r2SCAN+rVV10 gives a Cl atom (in Cl4W; bonded to W, and to Co of the surface; one of 2 alike) of reacted WCl6 (split into Cl4W (on Co) and 2 × Cl (on Co)) on bare (0001)-oriented cobalt surface (surface concentration Γ = 1.19 nm⁻²) (remark: other products may be lower) a bond length Cl-W of 2.34 Å, a bond length Cl-Co (to the surface) of 2.57 Å and a height above the adsorbate-free surface's top heavy atom of 2.6 Å.
r2SCAN+rVV10 predicts that a Cl atom (bonded to W) of intact adsorbed WOCl4 on bare Rh(111) (coverage 1.01 per nm²) (remark: partly dissociated, with a bond stretched by over 18%; at best metastable, as a reacted form is lower) has a bond length Cl-W of 2.32 Å and a height above the adsorbate-free surface's top heavy atom of 4.4 Å.